Relaxed structures from a DFT study of interstitial H at the P core of the 30° Shockley partial in InP (F-43m)

They can include metastable forms and reference structures, such as a clean host or a free molecule. Learned potentials proposed many of the starting structures, and made any amorphous part.

The defect in the dipole's cell (HIn288P288, net moment 1 μB), relaxed in r2SCAN:
577
Lattice="22.3452 -20.4671 0.9988 21.172 20.4671 -0.9253 0 0 16.707" pbc="T T T"
P 13.012 9.789 -0.407
In 27.552 7.234 -0.255
P 27.524 9.787 -0.255
In 15.44 10.627 -0.277
In 29.918 10.67 -0.344
P 15.471 13.19 -0.252
P 17.898 6.384 -0.229
P 25.15 6.378 -0.193
In 20.315 7.226 -0.192
P 20.292 9.783 -0.207
In 22.705 10.635 -0.202
P 22.715 13.192 -0.163
In 17.897 14.037 -0.172
In 25.124 14.051 -0.201
In 25.217 3.824 -0.134
P 17.968 16.596 -0.079
P 25.167 16.608 -0.112
In 20.394 17.464 -0.052
In 22.944 0.415 0.026
P 13.346 -0.443 0.059
In 28.001 -2.988 0.238
In 13.481 -2.991 0.264
P 30.532 -7.235 0.393
In 11.143 -6.415 0.446
P 11.101 -3.872 0.421
P 32.972 -3.748 0.374
In 32.95 -6.337 0.486
P 8.739 -7.257 0.619
In 6.401 -2.986 0.738
In 35.415 -2.966 0.839
H 9.635 -0.607 0.931
P 6.576 -0.423 0.892
In 4.191 0.44 0.973
P 42.945 -0.445 1.119
In 40.563 0.428 1.172
P 4.428 2.991 1.248
P 35.655 -0.42 1.266
In 6.878 3.821 1.313
P 6.931 6.383 1.428
In 35.964 3.911 1.508
P 35.981 6.451 1.552
In 9.369 7.196 1.614
P 11.883 2.936 1.728
P 33.548 3.154 1.717
In 31.147 7.305 1.7
P 31.133 9.846 1.729
In 11.799 10.661 1.664
In 14.298 3.826 1.843
P 14.247 6.385 1.763
P 28.765 6.398 1.83
In 16.672 7.226 1.849
P 16.659 9.786 1.822
In 26.311 10.626 1.84
In 28.813 3.844 1.886
P 21.526 6.373 1.904
In 23.935 7.223 1.894
P 23.905 9.777 1.885
In 19.08 10.632 1.88
P 19.101 13.191 1.918
P 26.299 13.177 1.881
In 21.519 14.047 1.935
P 19.181 2.973 1.951
P 26.426 2.971 1.96
In 21.592 3.818 1.968
P 21.582 16.605 2.029
In 24 17.476 1.999
P 31.308 -0.452 2.052
P 16.904 -0.424 2.137
P 24.183 -0.444 2.109
In 19.312 0.421 2.109
In 26.576 0.419 2.076
In 12.236 0.434 2.172
In 33.547 0.677 2.158
P 19.536 -17.481 2.294
In 21.948 -16.619 2.253
P 22.013 -14.061 2.337
In 24.431 -13.21 2.347
P 19.59 -7.236 2.349
In 22.001 -6.393 2.336
P 21.934 -3.838 2.257
In 17.076 -2.975 2.275
In 24.345 -2.996 2.27
P 9.933 -0.621 2.319
In 17.216 -13.182 2.391
P 24.452 -10.651 2.373
P 17.21 -10.632 2.418
In 19.619 -9.789 2.371
In 26.874 -9.813 2.42
P 26.864 -7.25 2.386
In 14.74 -6.384 2.425
P 14.676 -3.829 2.365
P 29.242 -3.839 2.361
In 31.666 -2.981 2.414
In 12.367 -9.772 2.539
In 29.285 -6.404 2.462
P 31.732 -10.691 2.563
P 12.332 -7.217 2.556
P 34.167 -7.226 2.601
In 9.943 -3.151 2.585
In 7.527 -6.446 2.727
In 36.602 -6.414 2.825
P 7.532 -3.905 2.81
P 36.662 -3.849 2.912
In 39.112 -3.019 3.015
In 7.731 0.46 3.04
P 3.023 -0.43 3.081
In 0.624 0.43 3.15
P 39.365 -0.466 3.24
In 37.001 0.406 3.326
P 8.103 2.971 3.432
P 37.118 2.973 3.561
In 34.777 7.292 3.649
P 10.583 6.309 3.734
In 10.579 3.721 3.761
In 32.346 4.01 3.806
P 32.348 6.528 3.794
In 13.001 7.206 3.835
P 13.009 9.783 3.774
In 29.926 10.659 3.836
In 27.552 7.242 3.921
P 27.525 9.793 3.922
In 15.434 10.63 3.901
P 15.461 13.198 3.927
P 15.531 2.967 3.966
P 30.018 2.987 3.971
In 17.953 3.817 4.025
In 25.212 3.824 4.04
P 17.891 6.374 3.951
P 25.152 6.379 3.981
In 20.309 7.22 3.987
P 20.289 9.778 3.97
In 22.703 10.631 3.977
P 22.714 13.189 4.017
In 17.889 14.037 4.008
In 25.124 14.047 3.987
In 30.096 0.423 4.132
P 22.815 2.968 4.063
P 17.953 16.598 4.109
P 25.174 16.606 4.076
In 20.38 17.464 4.125
P 27.734 -0.458 4.201
P 20.571 -0.438 4.183
In 15.69 0.42 4.233
In 22.966 0.416 4.18
P 23.141 -17.477 4.337
In 25.568 -16.623 4.342
In 20.712 -2.989 4.333
In 18.346 -16.618 4.393
P 25.636 -14.062 4.437
In 20.81 -13.206 4.429
P 23.215 -7.245 4.431
In 18.375 -6.39 4.433
P 25.571 -3.851 4.377
P 18.31 -3.837 4.353
In 27.988 -3.003 4.423
P 13.27 -0.432 4.37
P 18.399 -14.06 4.468
In 28.063 -13.22 4.508
P 28.094 -10.654 4.522
P 20.821 -10.648 4.457
In 16.002 -9.789 4.511
In 23.236 -9.802 4.458
P 15.971 -7.24 4.493
In 25.634 -6.409 4.463
In 13.485 -2.985 4.464
P 13.596 -10.635 4.593
In 30.522 -9.811 4.632
P 30.531 -7.233 4.572
P 32.984 -3.756 4.557
In 11.134 -6.396 4.68
In 32.953 -6.345 4.665
P 11.093 -3.83 4.737
P 8.737 -7.262 4.805
In 6.417 -3.013 4.942
In 35.443 -3.001 5.002
P 6.635 -0.452 5.145
In 4.229 0.431 5.19
P 42.901 -0.441 5.284
In 33.543 0.67 5.305
P 35.781 -0.467 5.411
In 40.511 0.429 5.362
P 4.431 2.986 5.434
In 6.87 3.832 5.515
P 6.928 6.391 5.609
In 35.97 3.908 5.659
P 35.979 6.448 5.721
In 9.367 7.199 5.795
In 11.798 10.662 5.843
P 11.839 2.879 5.929
P 33.562 3.132 5.85
P 14.231 6.353 5.945
In 31.138 7.303 5.906
P 31.133 9.839 5.915
In 14.273 3.784 6.03
In 28.798 3.846 6.046
P 28.757 6.397 6.005
In 16.657 7.21 6.026
P 16.651 9.774 5.997
In 26.314 10.624 6.021
P 19.198 2.974 6.124
P 26.414 2.968 6.134
In 21.605 3.821 6.145
P 21.532 6.376 6.079
In 23.94 7.223 6.07
P 23.907 9.776 6.062
In 19.073 10.622 6.056
P 19.096 13.181 6.092
P 26.303 13.175 6.066
In 21.511 14.041 6.112
P 31.426 -0.409 6.197
P 21.569 16.599 6.201
In 23.982 17.472 6.178
P 24.153 -0.45 6.29
P 16.998 -0.442 6.272
In 19.382 0.424 6.262
In 26.535 0.416 6.275
In 21.938 -16.618 6.432
P 21.929 -3.841 6.433
In 17.113 -2.993 6.443
In 24.339 -3 6.447
P 19.522 -17.481 6.475
P 22.007 -14.06 6.513
In 24.426 -13.207 6.524
In 19.616 -9.792 6.547
P 19.586 -7.238 6.524
In 21.996 -6.396 6.512
P 14.726 -3.865 6.517
P 29.255 -3.825 6.538
In 12.106 0.388 6.549
In 17.214 -13.185 6.565
P 17.207 -10.635 6.594
P 24.45 -10.648 6.55
In 26.874 -9.809 6.604
P 26.867 -7.245 6.565
In 14.769 -6.416 6.592
In 29.29 -6.392 6.641
In 31.68 -2.948 6.587
P 31.731 -10.69 6.74
In 12.386 -9.841 6.699
P 12.38 -7.304 6.699
P 34.163 -7.227 6.782
In 7.535 -6.451 6.917
In 9.93 -3.112 6.932
In 36.595 -6.405 7.01
P 7.528 -3.908 7.025
P 36.641 -3.839 7.114
In 39.085 -2.998 7.196
P 2.975 -0.433 7.241
In 0.591 0.435 7.3
In 7.668 0.437 7.335
P 39.268 -0.438 7.425
In 36.883 0.468 7.571
P 8.089 2.961 7.614
P 9.939 -0.639 7.762
P 37.09 3.015 7.75
In 34.772 7.263 7.834
P 10.578 6.313 7.912
In 10.567 3.728 7.958
In 32.348 3.905 7.971
P 32.358 6.451 7.96
In 12.998 7.205 8.013
P 13.007 9.782 7.95
In 29.916 10.646 8.019
P 15.563 2.971 8.137
P 29.99 2.998 8.136
P 17.9 6.385 8.125
In 27.551 7.226 8.106
P 20.289 9.781 8.148
P 27.52 9.777 8.101
In 15.434 10.626 8.076
P 15.462 13.192 8.099
In 30.156 0.457 8.249
P 22.821 2.966 8.244
In 17.974 3.831 8.196
In 25.22 3.822 8.225
P 25.149 6.375 8.161
In 20.317 7.226 8.163
In 22.703 10.629 8.155
P 22.705 13.185 8.195
In 17.887 14.037 8.179
In 25.114 14.039 8.166
P 17.95 16.597 8.27
P 25.138 16.592 8.255
In 20.373 17.465 8.298
P 20.57 -0.436 8.377
P 27.775 -0.443 8.351
In 15.869 0.435 8.368
In 22.963 0.414 8.373
P 23.133 -17.476 8.513
In 25.56 -16.617 8.523
P 18.318 -3.842 8.539
In 20.718 -2.988 8.514
P 13.536 -0.493 8.462
In 18.33 -16.613 8.574
P 18.392 -14.055 8.647
P 25.632 -14.059 8.612
In 20.803 -13.203 8.607
P 20.818 -10.646 8.635
In 23.233 -9.8 8.635
P 23.214 -7.242 8.608
In 18.377 -6.396 8.615
In 25.633 -6.403 8.64
P 25.574 -3.844 8.552
In 13.556 -3.047 8.628
In 27.99 -2.99 8.597
In 28.063 -13.229 8.697
P 28.093 -10.661 8.704
In 15.997 -9.803 8.693
P 15.975 -7.252 8.679
P 30.529 -7.235 8.749
P 32.976 -3.751 8.734
P 13.594 -10.661 8.782
In 30.519 -9.811 8.81
In 11.187 -6.575 8.826
In 32.948 -6.336 8.842
P 11.238 -4.065 8.847
P 8.745 -7.284 8.985
In 6.361 -2.996 9.13
In 35.417 -2.934 9.198
P 6.423 -0.445 9.348
P 42.896 -0.441 9.444
In 4.083 0.455 9.385
In 40.515 0.43 9.503
P 35.61 -0.395 9.613
P 4.411 2.997 9.618
In 6.875 3.798 9.713
P 6.928 6.366 9.796
In 35.927 3.892 9.872
P 35.974 6.438 9.914
P 9.998 -0.658 10.015
P 33.524 3.122 10.047
In 9.362 7.195 9.976
In 11.795 10.663 10.019
P 11.902 2.907 10.077
P 14.25 6.376 10.116
In 31.148 7.282 10.06
P 31.139 9.821 10.085
In 14.308 3.815 10.197
P 28.766 6.383 10.186
In 16.671 7.225 10.203
P 16.656 9.785 10.174
P 23.912 9.781 10.239
In 19.076 10.63 10.233
In 26.32 10.633 10.197
P 26.318 13.185 10.236
P 19.202 2.978 10.302
P 26.429 2.965 10.317
In 21.609 3.825 10.322
In 28.822 3.827 10.256
P 21.535 6.379 10.257
In 23.944 7.227 10.251
P 19.089 13.189 10.27
In 21.505 14.042 10.29
P 31.267 -0.459 10.351
In 26.575 0.413 10.439
P 21.55 16.599 10.38
In 23.96 17.47 10.358
P 17.012 -0.435 10.488
P 24.18 -0.445 10.471
In 12.274 0.386 10.48
In 19.393 0.429 10.467
P 19.515 -17.481 10.646
In 21.927 -16.615 10.606
P 21.932 -3.838 10.615
In 17.126 -2.988 10.63
In 24.343 -2.997 10.626
P 22.002 -14.058 10.689
In 17.206 -13.189 10.75
In 24.42 -13.208 10.701
P 24.444 -10.65 10.727
In 19.614 -9.792 10.727
P 26.856 -7.253 10.742
P 19.587 -7.238 10.708
In 21.998 -6.394 10.692
P 14.746 -3.87 10.723
P 29.231 -3.846 10.715
In 33.509 0.658 10.683
P 17.205 -10.637 10.778
In 26.868 -9.814 10.781
In 14.773 -6.419 10.778
In 29.277 -6.406 10.818
In 31.648 -2.963 10.756
P 31.728 -10.692 10.917
In 12.393 -9.859 10.899
P 12.394 -7.327 10.916
In 9.997 -3.118 10.857
P 34.163 -7.225 10.957
In 7.548 -6.42 11.087
In 36.597 -6.405 11.178
P 7.574 -3.875 11.166
P 36.655 -3.843 11.268
In 39.103 -3.012 11.37
P 2.89 -0.438 11.438
In 7.885 0.348 11.354
In 0.524 0.441 11.497
P 39.358 -0.462 11.591
In 36.975 0.376 11.691
P 8.159 2.896 11.776
P 37.097 2.957 11.92
In 34.779 7.279 12.021
In 10.612 3.715 12.117
P 10.591 6.306 12.079
P 13.01 9.786 12.125
In 32.38 3.989 12.166
P 32.352 6.514 12.153
In 13.004 7.21 12.185
In 29.929 10.653 12.187
P 15.557 2.976 12.314
P 30.041 2.966 12.327
P 17.901 6.383 12.301
P 25.158 6.377 12.337
In 20.317 7.227 12.339
In 27.56 7.237 12.277
P 20.292 9.783 12.322
P 27.529 9.788 12.276
In 15.435 10.634 12.253
In 22.705 10.634 12.329
P 15.458 13.199 12.278
In 25.123 14.05 12.333
P 22.823 2.969 12.422
In 17.97 3.827 12.372
In 25.222 3.822 12.4
P 22.713 13.19 12.366
In 17.884 14.04 12.363
P 25.167 16.603 12.412
In 15.761 0.427 12.535
In 30.124 0.389 12.481
P 17.944 16.599 12.464
In 20.367 17.466 12.484
P 13.387 -0.451 12.616
P 27.74 -0.457 12.562
P 20.588 -0.433 12.569
In 22.982 0.418 12.554
P 23.118 -17.472 12.69
In 18.317 -16.624 12.748
In 25.548 -16.61 12.704
P 18.321 -3.836 12.73
P 25.566 -3.85 12.734
In 20.721 -2.986 12.698
P 18.391 -14.064 12.825
P 25.628 -14.053 12.791
In 20.801 -13.207 12.786
P 20.815 -10.648 12.815
In 23.23 -9.802 12.813
P 23.211 -7.244 12.789
In 18.38 -6.389 12.798
In 25.629 -6.407 12.819
In 13.507 -3.004 12.781
In 27.983 -3.001 12.778
In 28.063 -13.229 12.873
P 28.094 -10.661 12.878
In 16.004 -9.792 12.877
P 15.978 -7.242 12.869
P 30.533 -7.232 12.923
P 32.988 -3.737 12.901
P 13.604 -10.649 12.983
In 30.521 -9.809 12.987
In 11.163 -6.446 12.977
In 32.951 -6.325 13.015
P 11.146 -3.911 12.97
P 8.752 -7.27 13.152
In 6.398 -2.971 13.278
In 35.454 -2.98 13.367
P 6.516 -0.42 13.403
In 4.152 0.441 13.49
In 33.592 0.652 13.493
P 42.877 -0.442 13.66
In 40.493 0.427 13.725
P 35.833 -0.476 13.823
P 4.428 2.988 13.776
In 6.899 3.771 13.853
In 35.958 3.903 14.023
P 6.938 6.349 13.955
P 35.985 6.447 14.093
In 9.368 7.189 14.14
P 9.8 -0.582 14.238
P 33.573 3.1 14.221
In 11.796 10.664 14.193
P 11.895 2.917 14.259
P 14.25 6.377 14.292
In 31.147 7.301 14.26
P 16.659 9.786 14.348
P 31.136 9.841 14.271
In 14.298 3.813 14.374
In 28.82 3.835 14.392
P 21.533 6.378 14.433
P 28.766 6.391 14.361
In 16.671 7.225 14.377
In 23.942 7.226 14.423
P 23.911 9.781 14.414
In 19.08 10.63 14.408
In 26.318 10.633 14.371
P 19.1 13.188 14.444
P 26.313 13.185 14.408
P 19.195 2.977 14.48
P 26.429 2.969 14.494
In 21.603 3.822 14.499
In 21.516 14.045 14.462
In 23.991 17.474 14.519
P 16.962 -0.429 14.645
P 31.48 -0.386 14.558
In 19.355 0.426 14.633
In 26.56 0.416 14.643
P 21.576 16.602 14.551
P 24.169 -0.445 14.666
In 12.063 0.369 14.662
P 19.511 -17.481 14.824
In 21.924 -16.616 14.786
P 21.931 -3.837 14.8
In 17.093 -2.981 14.803
In 24.341 -2.996 14.808
P 22.004 -14.058 14.868
In 17.215 -13.182 14.925
In 24.422 -13.204 14.88
P 24.45 -10.645 14.904
In 19.617 -9.788 14.908
P 19.586 -7.234 14.891
P 26.869 -7.243 14.917
In 21.997 -6.392 14.873
P 14.7 -3.838 14.887
P 29.261 -3.823 14.886
In 31.678 -2.917 14.925
P 17.209 -10.631 14.96
In 26.874 -9.806 14.954
In 14.756 -6.39 14.952
In 29.292 -6.389 14.991
In 9.923 -2.96 15.037
P 31.731 -10.697 15.091
In 12.379 -9.805 15.069
P 12.362 -7.262 15.069
P 34.162 -7.224 15.131
In 7.541 -6.419 15.25
P 7.555 -3.881 15.334
In 36.598 -6.413 15.366
P 36.65 -3.851 15.47
In 7.856 0.389 15.509
In 39.091 -2.999 15.558
P 2.981 -0.433 15.589
In 0.6 0.435 15.663
P 39.311 -0.446 15.816
In 36.933 0.463 15.925
P 8.127 2.93 15.967
P 37.106 3.012 16.105
In 34.77 7.292 16.189
In 10.585 3.732 16.272
In 32.37 3.907 16.305
P 10.589 6.318 16.259
P 32.365 6.456 16.324
In 13.005 7.213 16.358
P 15.547 2.977 16.492
P 30.011 3.003 16.499
In 17.961 3.827 16.55
In 30.205 0.461 16.595
P 22.816 2.968 16.599
P 20.544 -0.433 16.745
P 27.817 -0.437 16.721
In 15.731 0.427 16.709
P 23.138 -17.474 16.859
In 18.342 -16.613 16.931
In 25.566 -16.617 16.864
P 18.296 -3.829 16.903
P 25.584 -3.841 16.908
In 20.701 -2.985 16.873
P 18.401 -14.055 17.002
P 25.636 -14.058 16.963
In 20.811 -13.203 16.964
In 28.07 -13.233 17.029
P 28.096 -10.663 17.048
P 20.825 -10.645 16.99
In 23.239 -9.798 16.99
P 15.958 -7.229 17.043
P 23.222 -7.24 16.963
In 18.365 -6.384 16.975
In 25.64 -6.399 16.992
In 15.992 -9.782 17.051
P 13.584 -10.625 17.153
In 30.522 -9.814 17.16
